DFT results

| compound | symmetry | case | functional | computed E_gap [eV] |
|---|---|---|---|---|
| cubic In2MnO4 | Fd-3m, cubic | +0.75% (001) biaxial strain | HSE06 hybrid DFT | 2.09 |
| trigonal Al6Ti3Hf3C10 | P-3m1, trigonal | - | WC | 0.00 |